DFT results

## wurtzite AlN(0001) capacitor with short-circuited Cr(111) electrodes, film: 8 cation layers, single domain, electrodes: BCC Cr strained to film, interfaces: abrupt
RPBE on r2SCAN+rVV10 geometries results
remark: not checked against measurements; an electrode reconstructed
out-of-plane electric field E$_{z}$ inside the film (negative if antiparallel to P): 2.3 MV/cm

## a shorted capacitor of wurtzite ZnO (0001) between Ta(110) electrodes, 8 cation planes thick, bcc Ta strained to fit the film, single domain
PBEsol on r2SCAN+rVV10 geometries results
remark: not checked against measurements; an electrode reconstructed; an interface reacted; a band edge is near the Fermi level in r2SCAN+rVV10, so carriers may spill into the film
out-of-plane electric field E$_{z}$ inside the film (negative if antiparallel to P): 2.9 MV/cm

## a shorted capacitor of polar (Pca21) Hf0.5Zr0.5O2 (111) between Ru(0001) electrodes, 6 cation planes thick, ordered alloy, hcp Ru strained to fit the film, abrupt single-domain model, polarization counted from cubic fluorite, with Hf in place of all the outermost cations at its top interface, polarized toward the top interface
TASK on r2SCAN+rVV10 geometries results
remark: not checked against measurements
out-of-plane electric field E$_{z}$ inside the film (negative if antiparallel to P): 0.8 MV/cm

## ferroelectric Pca2_1 Hf$_{0.5}$Zr$_{0.5}$O$_{2}$(001) film sandwiched between Ti-terminated TiN(111) electrodes under short-circuit conditions, thickness 8 cation planes, ordered alloy, NaCl-type TiN strained to the film, abrupt single-domain model, cubic fluorite as the polarization reference, top interface with 1/2 additional N per outermost cation, polarization up (toward the top)
LDA on r2SCAN+rVV10 geometries results
remark: not checked against measurements; a band edge is near the Fermi level in r2SCAN+rVV10, so carriers may spill into the film
out-of-plane electric field E$_{z}$ inside the film (negative if antiparallel to P): -2.5 MV/cm